When Cu3Ge [Pm-3m] is calculated with WC, the density of states within about 0.2 eV of the Fermi energy is 0.329 states/eV per atom and the average Fermi velocity is 9.562 10⁵ m/s.

We ran DFT-PBE on BaSrZr2O6 [Fm-3m] (at 7.5 GPa) and found that its volume is 14.2 Å3/atom.

We ran DFT-PBEsol on BiAlN2 [R-3m] (at 12 GPa) and found that its lattice constant a is 3.131 Å, its c-axis length is 16.35 Å, its mass density is 9.470 g/cm^3, its mean nearest-neighbour distance is 2.178 Å and its average Bi-site bond length (6 nearest neighbors) is 2.487 Å.

When alpha-B6O (uniaxially strained by +1.6% along [1-100]) is calculated with DFT-PBEsol, the lattice constant a is 5.431 Å, the c-axis length is 12.24 Å, the mass density is 2.602 g/cm^3, the mean nearest-neighbour distance is 1.581 Å, the minimum distance from O to its nearest neighbors is 1.493 Å and the longest center-to-vertex distance in the O coordination polyhedron is 1.504 Å. Measurements on unstrained B6O (B4C type, R-3m) find a density of 2.65 g/cm³ (powder, calculated from cell for B12O2, X-ray density). Measurements on unstrained B6O (R-3m) find a = 5.367, c = 12.325 Å.